Calculated properties

r2SCAN+rVV10 run on hydrogenated amorphous carbon with 36 atomic percent hydrogen (simulated as C96H54), reaction C=C + HF → C(F)-CH of one molecule with one C=C bond, at one 1.34 Å bond picked as typical, with the attacked C bonded to 3 C, and the double bond's other C to 1 H and 2 C at angles of 118° and 118° to the bond, with the molecule beside it, before it reacts (remark: the glass is a bond-switching model) finished: Bader charge on the attacked C atom = -0.17 e, Bader charge of the double bond's other C = 0.16 e, Bader charge on the F atom of the molecule = -0.78 e, net Bader charge on the transferring H = 0.65 e